Calculated properties

[r²SCAN on HSE06 geometries] rock salt MgO, complex of Ga on the Mg site and Sc on the Mg site, charge +1, spin 1/2, about C2v symmetry, nucleus: Mg with 6 O at 2.07 to 2.11 Å, 4.24 Å from the atom with the most spin, mean of 2 alike (remark: this charge is never the stable one): ²⁵Mg nuclear quadrupole coupling constant = -1.79 MHz, ∫(ρ↑ − ρ↓) dV over the atom's Voronoi cell = 0.009 electrons
[HSE] β-Ga2O3, complex of Fe on the Ga site and Mg on the Ga site, charge 0, spin 2, on the Ga site with 6 O at a mean 2.00 Å and the Ga site with 6 O at a mean 2.00 Å, about C1 symmetry, nucleus: Mg with 6 O at 1.99 to 2.16 Å, part of the defect, 3.05 Å from the atom with the most spin: ²⁵Mg nuclear quadrupole coupling constant = 7.57 MHz, asymmetry of the EFG tensor = 0.64, ∫(ρ↑ − ρ↓) dV over the atom's Voronoi cell = 0.004 electrons, l = 0 projected spin population in the atom's PAW sphere = 0.001 electrons, p-orbital spin population in the atom's PAW sphere = 0.001 electrons
[DD-PBE0 on HSE06 geometries] wurtzite AlN in #186, complex of Mg on the Al site and Mg on the Al site, charge 0, spin 1, about Cs symmetry, nucleus: Mg with 4 N at 1.99 to 2.19 Å, part of the defect, 2.19 Å from the atom with the most spin: ²⁵Mg nuclear quadrupole coupling constant = 20.5 MHz, ∫(ρ↑ − ρ↓) dV over the atom's Voronoi cell = 0.024 electrons